Formula	Symmetry	System	Method	Remark	Result
Co	Fm-3m	Mn-C pair (Mn on Co's site and interstitial C), 108-site supercell, 3.06 Å apart, sharing 3 host neighbours, C beside 6 Co	r2SCAN meta-GGA	-	Mn magnetic moment 3.49 Bohr magnetons; C magnetic moment 0.14 Bohr magnetons
MoP	P-6m2, No. 187	manganese interstitial	PBEsol on r²SCAN geometries	-	Mn magnetic moment 0.54 Bohr magnetons
C₂SiTi₃	P6₃/mmc, No. 194	diffusion of interstitial manganese	optB86b-vdW on r²SCAN geometries	-	magnetic moment of Mn in the lowest-energy state 0 Bohr magnetons
Cu	Fm-3m, No. 225	substitutional Mn-Ru pair (both on Cu sites), 108-site supercell, 2.50 Å apart, on lattice sites 2.53 Å apart, sharing 4 host neighbours	r2SCAN meta-GGA	-	Mn magnetic moment 3.80 Bohr magnetons; Ru magnetic moment 0.02 Bohr magnetons
InAs	F-43m	Mn on In's site at the intrinsic stacking fault on (111), charge -1	r²SCAN (VASP)	-	magnetic moment of Mn at the site nearest the fault plane 4.28 Bohr magnetons; magnetic moment of the manganese atom at a site remote from the fault plane 4.28 Bohr magnetons
CMo₂	Pbcn, No. 60	manganese interstitial	PBEsol on r²SCAN geometries	-	Mn magnetic moment 0 Bohr magnetons
Al₂Cu	I4/mcm, No. 140	interstitial N paired with Mn substituting for Cu, θ phase structure, 96-site supercell, 2.98 Å apart, sharing 2 host neighbours, N beside 4 Al	r2SCAN meta-GGA	the functionals find different magnetic states	Mn magnetic moment 2.91 Bohr magnetons; N magnetic moment 0.03 Bohr magnetons